Computed values

Mg₄Zn₃O₇ in R3m, no. 160; rigid-ion Morse (force field); lowest ω_opt(Γ) (< 0 if imaginary) 76.76 1/cm
CaMnSb2 in P4/nmm, +3% biaxial strain in the (001) plane, other dimensions held; DFT-PBEsol; maximum local spin moment 3.541 μ_B; elastic strain energy 17.16 meV atom⁻¹; average in-plane stress (σxx + σyy)/2 (tensile > 0) 3.583 GPa
D019 Mn3Ga in P63/mmc, at 4 GPa; DFT-r2SCAN (remark: not the ground state); cell volume per atom 13.7 Å^3/atom
Nb₂ZrTaW₄Si₄ in Amm2, no. 38; DFT-HSE06; Debye temperature (elastic) 414.1 K
MoCoSi in P4/nmm; PET-OMat-S (machine-learned potential); formation energy -0.43 eV atom⁻¹
MgYRh2Sn2 in P-3m1, on the lattice of MgYRh2Ge2; MACE-MPA-0 (machine-learned potential); VRH shear modulus G 53.87 GPa; Young's modulus E in the Hill approximation 146.3 GPa; elastic stiffness constant C11 275.4 GPa; elastic stiffness constant C12 138.8 GPa; elastic stiffness constant C13 138.2 GPa; elastic stiffness constant C33 193.1 GPa
La6SbBi5 in C2/m, +0.75% uniaxial strain along [100]; DFT-r2SCAN; maximum distance from Sb to its first-shell neighbors 3.305 Å; average lateral strain -0.215 %
Ba₃Sr₃Ir₃Al₂Ga in Cm, no. 8, +1.6% uniaxial strain along [010]; DFT-r2SCAN; DOS near EF (about ±0.4 eV) 0.771 states/eV per atom; elastic strain energy 1.298 meV atom⁻¹; σ (uniaxial, tension positive) 0.660 GPa
ZnSnSeTe in I4̄m2, no. 119; DFT-PBEsol; DOS near EF (about ±0.2 eV) 0.277 states/eV per atom
SnSe, two-dimensional crystal, +3% biaxial strain in its plane; DFT (LDA); conduction band minimum below the vacuum level 3.90 eV
W₂Pd₂AgAu in Imma, no. 74; MACE-MPA-0 (machine-learned potential); cell volume per atom 16.4 Å^3/atom
LiMgSeH in R3̄m, no. 166; PBEsol+D3(BJ); calculated electronic band gap 2.31 eV
TaRu in P4/mmm, at 8 GPa; DFT-HSE06; DOS near EF (about ±0.2 eV) 0.638 states/eV per atom; mean magnitude of the group velocity on the Fermi surface 7.891 10⁵ m/s
CdZrF₆ in P3̄1c, no. 163, -1% biaxial strain in the (0001) plane; CAM-B3LYP; calculated electronic band gap 11.32 eV
ordered HfSi₀.₅Ge₀.₅O₄ in Cmmm, no. 65; DFT-r2SCAN; density 7.736 g/cc; average nearest-neighbor distance ⟨dNN⟩ 1.867 Å; lattice constant a 6.399 Å; lattice constant b 6.552 Å; c 5.997 Å; avg. NN distance at the Si site (6 neighbors) 1.832 Å
Rh₂RuAl₄ in R3m, no. 160; MACE-MPA-0 (machine-learned potential); bulk modulus 133 GPa